NbSnS4 [No. 10] by GGA-PBE (remark: doubtful: it includes the strain energy of another functional's geometry) → enthalpy of formation -0.57 eV atom⁻¹
BiSbSe2S [No. 160] by PBE+D3(BJ) → enthalpy of formation -0.34 eV atom⁻¹
MgCdIn4O8 [No. 216] by GGA-PBEsol → enthalpy of formation -1.83 eV atom⁻¹
La3NbO7 [No. 63] by GGA-PBE (remark: doubtful: it includes the strain energy of another functional's geometry) → enthalpy of formation -3.28 eV atom⁻¹
HgInGaTe4 [I-4] by SCAN → enthalpy of formation -0.32 eV atom⁻¹
Mo3Se5S, sheet by AM05 (remark: doubtful: it includes the strain energy of another functional's geometry) → enthalpy of formation -0.75 eV atom⁻¹
In5As2Sb3 [No. 160] by GGA-PBEsol → enthalpy of formation -0.10 eV atom⁻¹
TaW2 [No. 69] by PET-MAD-S 1.6 (machine-learned potential) → enthalpy of formation -0.05 eV atom⁻¹
Li4Mg4AsP3 [P-43m] by PBEsol+D3(BJ) (remark: doubtful: it includes the strain energy of another functional's geometry) → enthalpy of formation -0.77 eV atom⁻¹
niobium diarsenide [No. 12] by PET-MAD-S 1.6 (machine-learned potential) → enthalpy of formation -0.61 eV atom⁻¹
AlBN2 [No. 160] by GGA-PBE → enthalpy of formation -0.93 eV atom⁻¹
Ge2SeTe [No. 11], sheet, 1-layer slab by SevenNet-0 (machine-learned potential) (remark: doubtful: it includes the strain energy of another functional's geometry) → enthalpy of formation -0.12 eV atom⁻¹
zirconium(III) nitride [No. 194] by GGA-PBEsol → enthalpy of formation -1.89 eV atom⁻¹ [experiment: ZrN (Fm-3m): formation enthalpy -87 kcal/mol (298 K)]
TaNb2P3 [No. 5] by r²SCAN → enthalpy of formation -1.08 eV atom⁻¹
HfVO4 [No. 14] by GGA-PBEsol → enthalpy of formation -2.90 eV atom⁻¹
Ga2TeSe [Cm], sheet, 1 layer by PBE+D3(BJ) → enthalpy of formation -0.35 eV atom⁻¹